Calculated properties

amorphous hafnium lanthanum silicon oxide (La/(Hf+La+Si) = 0.32, Si/(Hf+La+Si) = 0.11) by r2SCAN+rVV10 (remark: a learned potential made the glass) => mass density (ρ) 7.392 g/cc, Young's modulus E 104 GPa, average number of nearest neighbors per cation 6.17, average bond length 2.208 Å, E_form -3.67 eV/atom